Computed values

Crystal & Symmetry & Functional & Result & experimental value \\
\hline
AlCr$_{4}$SiS$_{8}$ & Pmc2$_{1}$ & r²SCAN+U & largest atomic moment 3.53 μB; magnetisation 0.65 T; size of the spin polarisation at Fermi level 100 %; lead of parallel spins over the best other order 19 meV per magnetic atom & - \\
Ta$_{21}$Os$_{8}$C$_{18}$ & P-3 & r2SCAN & volume 12.2 Å³ per atom & - \\
Rb$_{2}$SrBeH$_{6}$ & Cmc2$_{1}$ & r2SCAN & magnetic moment 0.00 μB per atom & - \\
Mn$_{2}$CrSbS$_{6}$ & I2$_{1}$2$_{1}$2$_{1}$ & r²SCAN+rVV10 & formation energy -0.76 eV per atom & - \\
Nb$_{4}$O$_{5}$ & P4$_{2}$/nmc & HSE06 & calculated least direct gap 0.90 eV & - \\
TaBeB & P4$_{2}$mc & r2SCAN & shear strain at the peak stress 25 %; ideal shear strength of the (001) planes along a 45.5 GPa & - \\
ZrAg4As3 & Pm & r²SCAN+rVV10 & magnetic moment 0.00 μB per atom & - \\
TiSe$_{2}$ (titanium(IV) selenide) & R-3m & r²SCAN+rVV10 & density 5.01 g/cm³; energy above competing phases 11 meV/atom; cohesive energy 4.73 eV/atom; states at Fermi level 0.18 per eV per atom & TiSe2 (P-3m1): cohesive energy = 4.49 eV per atom (heats of formation); TiSe2 (hexagonal, P-3m1): density = 5.26 g/cm³ \\